- Hf2ZrPd4As4 (I-42m): MACE-MPA-0+D3(BJ) (machine-learned potential) enthalpy of formation -0.69 eV atom⁻¹
- TaNbW4Mo10 (P4/mmm): r²SCAN enthalpy of formation -0.07 eV atom⁻¹
- Li2UF8 (I4/mmm): GGA-PBEsol enthalpy of formation -3.09 eV atom⁻¹
- Hf6Ti6AlIn3 (Fmm2): MS-PBEl (remark: doubtful: it includes the strain energy of another functional's geometry) enthalpy of formation -0.16 eV atom⁻¹